First-principles data

When the tin titanium selenide SnTi2Se6 in R-3 is calculated with rVV10, the volume is 24.2 Å3/atom.
We ran r2SCAN meta-GGA on intermetallic CdRh2In in R-3m (fixed MnRh2In cell) and found that its density of states N(E) averaged over approximately EF ± 0.4 eV is 0.326 states/eV per atom and its max. Γ phonon freq. (computed cell) is 218.8 cm^-1.
We ran RPA@PBEsol on Ti2CoH2 in I4/mmm (remark: doubtful: it includes the strain energy of another functional's geometry) and found that its formation enthalpy is -0.39 eV atom⁻¹.
We ran SevenNet-0+D3(BJ) (machine-learned potential) on the thallium bismuth chloride TlBiCl6 in P312 (fixed InBiCl6 cell) (remark: without LO-TO splitting) and found that its highest phonon wavenumber at q = 0 (without LO–TO splitting) is 248 cm^-1.
We ran WC on AgCuCdSiSe4 in I-4 (remark: doubtful: it includes the strain energy of another functional's geometry) and found that its formation enthalpy is -0.29 eV atom⁻¹.
We ran TM on L12 ZnPt3 in Pm-3m (on the lattice of CoPt3) (remark: doubtful) and found that its density of states N(E) averaged over approximately EF ± 0.2 eV is 0.848 states/eV per atom and its average band velocity magnitude at EF is 4.272 10⁵ m/s.
When Ni2Sn3 in P63/mmc is calculated with GGA-PBEsol, the theoretical energy gap is 0.00 eV.
We ran r2SCAN meta-GGA on the potassium thorium tin sulfide K2ThSnS4 in P2/m and found that its formation enthalpy is -1.60 eV atom⁻¹.
We ran PET-MAD-S 1.6 (machine-learned potential) on CaO2 (calcium dioxide) in Pna21 and found that its directionally averaged lattice thermal conductivity κL at room temperature is 7.533 W/mK and its average lattice thermal conductivity of the isotopically pure crystal at room temperature is 7.590 W/mK.
When NbPt in Pmma is calculated with PBEsol+DMFT, the maximum dynamically screened moment of a d shell in the paramagnetic state is 0.187 μB, the maximum short-time (τ = 0) d-shell moment is 1.744 μB and the mass enhancement m*/m is 1.125.
When La2Ni2AlSi in P4mm is calculated with HSE06 hybrid DFT, the theoretical energy gap is 0.00 eV.
When Ba2TiNbO6 in Fm-3m (at 4 GPa) is calculated with GGA-PBEsol, the volume is 12.7 Å3/atom.
We ran r2SCAN meta-GGA on HfTi2SiO8 in Imm2 and found that its hole effective mass (harmonic mean over directions) is 1.814 m0.
When Rh2In3 in P-3m1 (-0.8% uniaxial strain along [0001]) is calculated with GGA-PBEsol, the lowest q = 0 optical phonon frequency ν_opt (minus sign if imaginary) is 104.3 cm^-1.
We ran PET-MAD-S 1.6 (machine-learned potential) on RbLiGeF6 in P312 (remark: without LO-TO splitting) and found that its highest phonon wavenumber at q = 0 (without LO–TO splitting) is 605 cm^-1.
We ran HSE06 hybrid DFT on Pt2Mo-type VNi2 in Immm and found that its lowest q = 0 optical phonon frequency ν_opt (minus sign if imaginary) is 180.6 cm^-1.
We ran r2SCAN meta-GGA on K3F2Br in Immm (ε_[100] = +1.5%, uniaxial) and found that its volume is 25.4 Å3/atom.
We ran r2SCAN meta-GGA on the scandium niobium vanadium phosphide ScNbV2P2 in I4mm and found that its density of states N(E) averaged over approximately EF ± 0.2 eV is 0.557 states/eV per atom.
We ran r2SCAN meta-GGA on AgNaCdSiS4 in I-4 (on the lattice of AgCuCdSiS4) and found that its average ε∞ is 5.120, its direction-averaged n(0) is 2.263 and its birefringence (ne − no) is -0.083.
We ran GGA-PBEsol on the zinc niobium boride ZnNb2B6 in P6/mmm and found that its B0 is 262 GPa.
We ran PET-OMat-S (machine-learned potential) on BaFeRhP2 in I-4m2 (+1% uniaxial strain along [001]) and found that its lowest q = 0 optical phonon frequency ν_opt (minus sign if imaginary) is 82.48 cm^-1.
When intermetallic Sr2Bi3 in Immm is calculated with GGA-PBEsol, the formation enthalpy is -0.74 eV atom⁻¹.
When the zinc cadmium tin oxide ZnCdSn3O8 in Cm is calculated with GGA-PBEsol (remark: doubtful: the cell and its end members may not have kept one structure), the energy relative to the composition-weighted average of Cd2Sn3O8 and Zn2Sn3O8 in their C2/m forms is 7.128 meV per atom.
We ran mBEEF on intermetallic YCuGa5 in P4/mmm and found that its formation enthalpy is -0.38 eV atom⁻¹.